MACE-MPA-0+D3(BJ) (machine-learned potential) predicts that Au substituting for Sb (3-fold site) in Sb2AsS2 [C2/m] (1 in 12) has a substitution energy E_sub of 1.05 eV.
HSE06 predicts that Sb incorporated on the Se sublattice (SbSe) (3-fold site) in ScCuSe2 [No. 156] (substituted fraction x = 1/18) has a computed largest spacing between adjacent energy levels near the Fermi level of 0.997 eV and a computed energy gap between occupied and unoccupied states of 0.000 eV.
r2SCAN predicts that Pd incorporated on the Ni sublattice (PdNi) (site 1 of 2) in Hf2ZrNi2Si3 [No. 12] (substituted fraction x = 1/12) has a substitution energy E_sub of 0.06 eV.
HSE12s predicts that Y2Rh3Ge [R-3m] has an electronic density of states near the Fermi level (within about 0.4 eV) of 0.407 states/eV per atom.
HSE06 gives the neutral N vacancy (VN) (next to 4 Cr and 2 Ti) in CrTi3C2N2 [No. 99] (32 atoms per supercell, pure elements as reference) (remark: doubtful: it includes the strain energy of another functional's geometry) a formation energy E_f of 1.83 eV.
mTASK gives alpha-sodium monouranate (100) (14.2 Å thin film) a computed energy gap of 2.13 eV.
vdW-DF3-opt1 gives a neutral W interstitial in HfWC [P31m] (27-atom cell) an electronic density of states near the Fermi level (within about 0.4 eV) of 0.452 states/eV per atom.
PBEsol gives ordered BaSr0.5Ca0.5Bi [No. 115] a computed energy gap of 0.00 eV.
PET-MAD-S 1.6 (machine-learned potential) predicts that Ba2Sr2PbTe5 [No. 38] has a cell volume per atom of 39.5 A^3/atom.
PET-OMat-S (machine-learned potential) predicts that Pb incorporated on the Ti sublattice (PbTi) in Ba2TiNbO6 [No. 225] (substituted fraction x = 1/4) has a substitution energy E_sub of 6.21 eV.
PBEsol gives the neutral Ba vacancy (VBa) in orthorhombic perovskite barium titanium oxide (30 atoms per supercell, pure elements as reference) (remark: doubtful) a formation energy E_f of 9.15 eV.
r2SCAN predicts that a neutral Ni vacancy in Co5Ni [P-62m] (36-atom cell, Ni-rich) (remark: doubtful: it includes the strain energy of another functional's geometry) has a formation energy E_f of 1.68 eV.
BEEF-vdW gives RaPo3 (100) [No. 127] (4.1 Å thin film) an ionisation energy of 4.28 eV.
HSE06 gives the (010) surface of Li2BrI [Cm] (4.3 Å film) an EA of 1.79 eV.
HSE06 predicts that ScInGe2O7 [C2] has a computed largest spacing between adjacent energy levels near the Fermi level of 4.810 eV and a computed energy gap between occupied and unoccupied states of 4.810 eV.
BEEF-vdW gives Au substituting for Mg in Mg2C3 [C2/m] (1 in 16) a substitution energy E_sub of 3.21 eV.